First-principles data

We ran HSE on a pair made of substitutional Zr on the Al site and a H interstitial in 2H-AlN (charge +1, spin 1/2, about Cs symmetry, nucleus: N with 4 Al at 1.90 to 1.92 Å and 1 H at 2.04 Å, 2.04 Å from the atom with the most spin, mean of 2 alike) (remark: this charge is never the stable one) and found that its ¹⁴N principal hyperfine coupling constant (smallest in magnitude) is 8.89 MHz, its principal component of A(¹⁴N) with the second-largest magnitude is 8.93 MHz, its ¹⁴N hyperfine A-tensor eigenvalue with the largest absolute value is 22.5 MHz and its core spin-polarisation contribution to the ¹⁴N Fermi contact term is -4.19 MHz.